DFT results

ordered In6.5Ga1.5Sb11 [P3m1, No. 156] by r2SCAN+rVV10 -> magnetic moment 0.0 μB per atom
V5Mn4FeCu2 [Pmma, No. 51] by r²SCAN -> density 7.07 g/cm³, energy above competing phases 37 meV/atom, cohesive energy 4.19 eV/atom, states at Fermi level 0.47 per eV per atom
LiBaSr2Mg2CuP4 [P3], (0001) surface by r²SCAN -> surface energy 0.8 J/m²
Ni4GaSi7 [P-43m, No. 215] by r²SCAN -> shear modulus 72 GPa, Young's modulus 188 GPa
Zr7VFeNi7As8 [Pm, No. 6] by GGA-PBEsol -> shear modulus 80 GPa, Young's modulus 208 GPa
Al3SbTe3 [Pc, No. 7] by derived from HSE06, and from the study of doping limits (r2SCAN+rVV10, against HSE06's band edges) -> span between the two doping limits 1.35 eV
CoNi9 [P2_1, No. 4] by r²SCAN -> calculated band gap 0.0 eV
(110) Cu7Ta2Nb3VO18 surface [C2/m, No. 12] by r²SCAN -> surface energy 0.6 J/m²
Ba2Ca3Si2N6 [C2/m, No. 12] by r²SCAN -> density 4.09 g/cm³, energy above competing phases 87 meV/atom, cohesive energy 4.90 eV/atom
ZnBeSi2N4 [Pc] by r²SCAN -> volume 9 Å³ per atom
WCrGe [I4/mmm, No. 139] by r²SCAN -> magnetic moment 0.0 μB per atom
ordered Ga1.5Al0.5O3 [Cm, No. 8] by r²SCAN -> bulk modulus 188 GPa
CdRh2S4 [Fd-3m] by r2SCAN+rVV10 -> formation energy -0.7 eV per atom
(001) ScB4 surface [P4/mbm, No. 127] by r²SCAN -> surface energy 2.0 J/m²
OsSbS [P21/c] by a fit to the RPA's screening (on r2SCAN's bands) -> inverse range of the screening 1.40 Å⁻¹
Ni3O2(BO3) [Pbam, No. 55] by r2SCAN+U -> shear modulus 76 GPa, Young's modulus 201 GPa
Sr8Ca7AuO16 [C2/m, No. 12] by r2SCAN0 -> volume 15 Å³ per atom
Bi23AuAl8O48 [Pm, No. 6] by r2SCANh -> calculated band gap with spin-orbit coupling 2.61 eV, density 8.24 g/cm³, energy above competing phases 95 meV/atom
BaZn3O4 [P2/c, No. 13] by r2SCAN+rVV10 -> magnetic moment 0.0 μB per atom
CaAl2O4 [P2_1/m, No. 11] by r²SCAN -> formation energy -3.3 eV per atom; vs measured: CaAl2O4 (orthorhombic): formation enthalpy = -2326 kJ/mol
(0001) BiAuTe3Cl surface [P-3m1, No. 164] by r2SCAN+D4 -> surface energy 0.1 J/m²
Hf2FeCo5B2 [P4/mbm, No. 127] by r²SCAN -> density 10.71 g/cm³, energy above competing phases 32 meV/atom, cohesive energy 5.78 eV/atom, states at Fermi level 0.30 per eV per atom
La2Th3Ge5 [R-3m, No. 166] by r²SCAN -> volume 29 Å³ per atom
(010) ZrCu surface [Cmcm, No. 63] by r²SCAN -> work function 3.4 eV